Simulation summary

1. Zr$_2$Ir$_5$Ga intermetallic [Pbam]: r2SCAN reflectance at 450 nm 55 %, reflectance at 550 nm 53 %, reflectance at 633 nm 50 %, reflectance at 650 nm 50 %
2. cerium cobalt hydride CeCoH$_5$ [Cmcm]: r2SCAN shortest Co–H distance 1.55 angstrom, shortest Ce–H distance 2.39 angstrom
3. barium manganese tantalum oxide Ba$_2$MnTaO$_6$ [C2/c]: r2SCAN+U slope of E$_g$ versus pressure -15.1 meV/GPa, calculated volume deformation potential of the band gap a$_V$ 2.22 eV, calculated logarithmic volume derivative of the minimum direct bandgap 2.60 eV, volume scaling exponent of the magnetic moment 0.29, bulk modulus (K) 147 GPa
4. ordered Zr$_{0.5}$Ti$_{0.5}$Co [P4/mmm]: r2SCAN imaginary part of the interband dielectric function at 0.5 eV 35, imaginary part of the interband dielectric function at 0.75 eV 28, imaginary part of the interband dielectric function at 1 eV 15, imaginary part of the interband dielectric function at 1.25 eV 11, imaginary part of the interband dielectric function at 1.5 eV 16, imaginary part of the interband dielectric function at 2 eV 19
5. gadolinium lutetium sulfide GdLu$_3$S$_6$ [P2$_1$/m]: HSE06 calculated E$_g$ 1.8 eV
6. Ra2N2H [C2/c]: r2SCAN E$_f$ -0.5 eV atom⁻¹
7. C$_{13}$H$_9$F$_4$I$_2$NOS [P2$_1$]: r2SCAN+rVV10 E$_f$ -0.3 eV atom⁻¹
8. NiBaO2 [Cmcm, orthorhombic]: r2SCAN+U slope of E$_g$ versus pressure -46.3 meV/GPa, calculated volume deformation potential of the band gap a$_V$ 3.89 eV, calculated logarithmic volume derivative of the minimum direct bandgap 3.89 eV, bulk modulus (K) 84.0 GPa
9. Hf$_2$MnCo intermetallic [Fm$\bar{3}$m]: r2SCAN CIELAB lightness L* 75, CIELAB a* 1, CIELAB b* (+ yellow, − blue) -1, C* value in CIELAB color space 2
10. LiPr$_2$AgO$_2$Se$_2$ [P$\bar{4}$m2]: r2SCAN (remark: 4f levels left out) calculated minimum direct band gap 2.41 eV
11. Mg$_8$Au$_2$Ga intermetallic [Immm]: r2SCAN ρλ along the worst axis 17.5 ×10⁻¹⁶ Ω m²
12. K$_2$Zn$_3$SiAs$_4$ [C222]: r2SCAN shifted to the HSE06 gap n$_∞$ 2.92, optical permittivity ε$_{opt}$ 8.52, refractive index n (λ = 589 nm) 3.27, zero-frequency electronic birefringence Δn(0) 0.275, birefringence at 589 nm 0.479, absorption threshold for vertical transitions at α = 1 μm⁻¹ 1.62 eV
13. barium rhodate (BaRhO$_3$) [P6$_3$/mmc]: r2SCAN volume-specific absorption cross-section σ$_{abs}$/V of a small sphere in H₂O (400–700 nm) 3.2 μm²/μm³, volume-specific absorption cross-section σ$_{abs}$/V of a small sphere in H₂O (700–1350 nm) 8.7 μm²/μm³
14. lanthanum nickel platinum boride LaNi$_3$PtB [P6/mmm]: r2SCAN ρλ along the worst axis 37.2 ×10⁻¹⁶ Ω m²
15. La$_3$RhIrPdSn$_3$ [P$\bar{6}$]: r2SCAN Sn-5p N(E$_F$) per eV per Sn atom 0.50
16. BaCa$_3$Pd intermetallic [Cm]: r2SCAN Ba-5d N(E$_F$) per eV per Ba atom 1.01, Ca-3d N(E$_F$) per eV per Ca atom 0.43, Pd-4d N(E$_F$) per eV per Pd atom 0.042
17. La$_6$CoRh$_2$ intermetallic [P2$_1$/c]: r2SCAN Rh 4d PDOS per atom integrated over occupied states 8.3, occupied Rh 4d band centre relative to E$_F$ -2.57 eV
18. C8H10CuNS [R3]: r2SCAN+rVV10 atomic volume 10 Å³ per atom
19. orthorhombic iridium monosilicide: r2SCAN unscreened plasma frequency 3.84 eV, Fermi-surface rms average of v$_F$ 4.98 ×10⁵ m/s, ρ$_{0λ}$ product 17.1 ×10⁻¹⁶ Ω m², min. plasma freq. 1.84 eV, ħω_p (max) 5.67 eV, resistivity–mean free path product along the best axis 8.27 ×10⁻¹⁶ Ω m²
20. cobaltic sulfide (Co$_2$S$_3$) [Pbcn]: r2SCAN 11 component of the elastic stiffness tensor in Voigt notation 303 GPa, 12 component of the elastic stiffness tensor in Voigt notation 64.1 GPa, 13 component of the elastic stiffness tensor in Voigt notation 60.8 GPa, 22 component of the elastic stiffness tensor in Voigt notation 297 GPa, 23 component of the elastic stiffness tensor in Voigt notation 102 GPa, 33 component of the elastic stiffness tensor in Voigt notation 284 GPa
21. CoRuRh$_4$ intermetallic [Pmmm]: r2SCAN volume scaling exponent of the magnetic moment 2.44, bulk modulus (K) 263 GPa
22. lithium osmium chloride LiOsCl$_6$ [C2/m]: r2SCAN+rVV10 E$_f$ -1.0 eV atom⁻¹
23. C$_{18}$H$_{10}$CuN$_4$O$_4$ [P$\bar{1}$]: r2SCAN+rVV10 valence-band effective DOS at 300 K 1.2e+21 per cm³, energy offset ΔE to the next same-spin valence band 0.03 eV
24. La$_2$Zn$_3$Al$_6$ intermetallic [P$\bar{6}$2m]: r2SCAN electronic DOS at the Fermi energy 0.26 per eV per atom